At the DFT-r2SCAN level, LaMg4Zn8 (space group I4/mmm) shows a ħω_p (intraband, unscreened) of 5.04 eV, a smallest principal Drude plasma energy ħω_p of 4.29 eV, an energy of the lowest plasmon mode of 12.20 eV, a plasmonic quality factor −ε1/ε2 at 633 nm of 0.62, a solar absorptance at zero transmittance of 27 % and a daylight transmittance of a 10 nm film of 13 %.